Computed values

At the CCSD(T)//ωB97X-D3(BJ) level, the gas-phase dissociative electron attachment e⁻ + VO(NH2) → VO⁻ + NH2 (remark: not checked against measurements; some of this molecule's thresholds have a large triples correction; spin-contaminated) shows a thermodynamic threshold energy at 0 K of 2.20 eV.

At the ωB97M-V//ωB97X-D3(BJ) level, the O-loss channel forming Ru(OH)2⁻ in DEA to gaseous RuO(OH)2 (remark: not checked against measurements; a ground state's spin is unsure) shows a thermodynamic threshold energy at 0 K of 2.91 eV.